compound	case	functional	remark	total energy with respect to the rutile phase [meV per formula unit]
α-PbO2-type TiO2 with 1 Pb for Ti and 1 O vacancy in 16 formula units	lowest arrangement found, stress-free	GGA-PBEsol	the same calculation in r2SCAN+rVV10 missed its lab check; the rutile cell is partly reconstructed; the rutile cell can't hold a distortion that may lower it; the α-PbO2-type cell is partly reconstructed; these methods wrongly put other TiO2 phases below rutile; the α-PbO2-type cell's phonons weren't tested	-49.1
anatase cell of 8 TiO₂ units in which gadolinium replaces 2 of the titanium atoms and 1 oxygen atom is missing	lowest arrangement found, stress-free	DFT-LDA	the same calculation in r2SCAN+rVV10 missed its lab check; the anatase cell is probably only metastable; the anatase cell is partly reconstructed; these methods wrongly put other TiO2 phases below rutile	-131.2
α-PbO₂ form of TiO₂ co-doped on the Ti sublattice with 4 Mg and 8 Ta per 12 formula units	lowest arrangement found, stress-free	HSE06 on r2SCAN+rVV10 geometries	the same calculation in r2SCAN+rVV10 missed its lab check; these methods wrongly put other TiO2 phases below rutile; the α-PbO2-type cell's phonons weren't tested	38.0
brookite TiO₂ with 2 Ti replaced by Sn in a cell of 8 formula units	one quasi-random cell, stress-free	r2SCAN+rVV10	this method missed its lab check; these methods wrongly put other TiO2 phases below rutile; the brookite cell's phonons weren't tested	26.4
baddeleyite-type TiO2 with 5 Hf for Ti in 8 formula units	one quasi-random cell, stress-free	GGA-PBEsol	not checked against measurements; these methods wrongly put other TiO2 phases below rutile; the baddeleyite-type cell's phonons weren't tested	-83.8
TiO₂ (anatase, 16 f.u. cell, 1 Hf in place of Ti)	stress-free	r2SCAN+rVV10	this method missed its lab check; these methods wrongly put other TiO2 phases below rutile	-2.2
brookite TiO₂ with 2 Ti replaced by Ge in a cell of 8 formula units	one quasi-random cell, stress-free	r2SCAN+rVV10	this method missed its lab check; these methods wrongly put other TiO2 phases below rutile; the brookite cell's phonons weren't tested	7.6
anatase TiO₂ co-doped with 1 Pb on Ti and 2 F on O sites per 8 formula units	lowest arrangement found, stress-free	GGA-PBEsol	the same calculation in r2SCAN+rVV10 missed its lab check; these methods wrongly put other TiO2 phases below rutile	-133.1
brookite TiO2 with 2 Sr for Ti and 2 O vacancies in 8 formula units	lowest arrangement found, stress-free	DFT-LDA	the same calculation in r2SCAN+rVV10 missed its lab check; the rutile cell is probably only metastable; the rutile cell is partly reconstructed; functionals give different forms of the rutile cell; the brookite cell is probably only metastable; the brookite cell is partly reconstructed; these methods wrongly put other TiO2 phases below rutile; the brookite cell's phonons weren't tested	-104.6
baddeleyite-type TiO2 with 3 Hf for Ti in 8 formula units	one quasi-random cell, stress-free	HSE06 on r2SCAN+rVV10 geometries	not checked against measurements; these methods wrongly put other TiO2 phases below rutile; the baddeleyite-type cell's phonons weren't tested	58.6
α-PbO₂ form of TiO₂ co-doped on the Ti sublattice with 1 Ga and 1 Sb per 8 formula units	lowest arrangement found, stress-free	DFT-LDA	the same calculation in r2SCAN+rVV10 missed its lab check; these methods wrongly put other TiO2 phases below rutile; the α-PbO2-type cell's phonons weren't tested	-22.1
α-PbO2-type TiO2 with 2 Te for Ti in 8 formula units	one quasi-random cell, stress-free	GGA-PBEsol	the same calculation in r2SCAN+rVV10 missed its lab check; these methods wrongly put other TiO2 phases below rutile; the α-PbO2-type cell's phonons weren't tested	-43.0